Computed values

Calculations on an aluminum-site vacancy complexed with a substitutional carbon impurity at the aluminum site in sapphire (alumina) (charge +2, spin 2, about C1 symmetry, nucleus: O with 4 Al at 1.86 to 2.06 Å, 2.41 Å from the atom with the most spin) with HSE06 (remark: the ground state is unsure) yield an isotropic ¹⁷O hyperfine constant A_iso of -6.71 MHz, a ¹⁷O anisotropic hfi parameter (A∥ − a)/2 of -7.21 MHz, an oxygen-17 quadrupole coupling constant (QCC) of -1.23 MHz, an electric field gradient asymmetry parameter of 0.65, a net spin within the atom's Voronoi cell of 0.168 electrons and a l = 0 projected spin population in the atom's PAW sphere of 0.005 electrons.

With HSE06, we obtain for C on Si's site in alpha-quartz SiO2 in P3221 (charge +1, spin 1/2, about C1 symmetry, nucleus: O with 2 Si at 1.60 to 1.62 Å, 2.58 Å from the atom with the most spin) an isotropic ¹⁷O hyperfine constant A_iso of -2.36 MHz, a ¹⁷O anisotropic hfi parameter (A∥ − a)/2 of -9.31 MHz, an oxygen-17 quadrupole coupling constant (QCC) of -5.31 MHz, an electric field gradient asymmetry parameter of 0.44, a net spin within the atom's Voronoi cell of 0.048 electrons and a l = 0 projected spin population in the atom's PAW sphere of 0.001 electrons.

With DD-PBE0 on HSE06 geometries, we obtain for the oxygen self-interstitial in ferroelectric orthorhombic hafnium oxide (charge -1, spin 1/2, about C1 symmetry, nucleus: O with 3 Hf at 2.03 to 2.18 Å, 2.37 Å from the atom with the most spin) (remark: this charge is never the stable one; the electron may be partly the host's own) an isotropic ¹⁷O hyperfine constant A_iso of -3.84 MHz, a ¹⁷O anisotropic hfi parameter (A∥ − a)/2 of -3.18 MHz, an oxygen-17 quadrupole coupling constant (QCC) of 1.17 MHz and a net spin within the atom's Voronoi cell of 0.016 electrons.

With PBEsol on HSE06 geometries, we obtain for an oxygen-site vacancy complexed with a substitutional magnesium impurity at the gallium site in beta-gallium oxide (charge 0, spin 1/2, on the O site with 3 Ga at a mean 1.91 Å and the Ga site with 6 O at a mean 2.00 Å, about C1 symmetry, nucleus: O with 4 Ga at 1.87 to 2.07 Å, 1.87 Å from the atom with the most spin) (remark: this charge is never the stable one) an isotropic ¹⁷O hyperfine constant A_iso of -35.5 MHz, a ¹⁷O anisotropic hfi parameter (A∥ − a)/2 of -6.17 MHz, an oxygen-17 quadrupole coupling constant (QCC) of -2.67 MHz and a net spin within the atom's Voronoi cell of 0.041 electrons.

Calculations on a substitutional magnesium impurity at the hafnium site in ordered Hf0.5Zr0.5O2 in No. 7 (polar orthorhombic phase, Hf and Zr in alternate (001) planes, charge -1, spin 1/2, about C1 symmetry, nucleus: O with 1 Mg at 2.11 Å, 1 Hf at 2.26 Å and 1 Zr at 2.28 Å, with the most spin) with DD-PBE0 on HSE06 geometries yield an isotropic ¹⁷O hyperfine constant A_iso of -43.1 MHz, a ¹⁷O anisotropic hfi parameter (A∥ − a)/2 of -124 MHz, an oxygen-17 quadrupole coupling constant (QCC) of -14.2 MHz and a net spin within the atom's Voronoi cell of 0.832 electrons.

Calculations on an interstitial fluorine atom in IGZO in No. 10 (Ga and Zn ordered in rows, charge +2, spin 3/2, about Cs symmetry, nucleus: O with 2 Ga at 1.84 to 2.09 Å and 1 Zn at 2.24 Å, 5.75 Å from the atom with the most spin, mean of 2 alike) with r2SCAN on HSE06 geometries (remark: in a test radical the isotropic part was over 25% off the all-electron value) yield an isotropic ¹⁷O hyperfine constant A_iso of -24.7 MHz and a ¹⁷O anisotropic hfi parameter (A∥ − a)/2 of -26.2 MHz.

With r2SCAN on HSE06 geometries, we obtain for a vacancy of O next to a vacancy of O in HfSiO4 in I41/amd (charge +1, spin 1/2, about C2v symmetry, nucleus: O with 1 Si at 1.65 Å and 2 Hf at 2.10 to 2.25 Å, 3.81 Å from the atom with the most spin, mean of 2 alike) (remark: in a test radical the isotropic part was over 25% off the all-electron value) an isotropic ¹⁷O hyperfine constant A_iso of -6.58 MHz and a ¹⁷O anisotropic hfi parameter (A∥ − a)/2 of -1.61 MHz.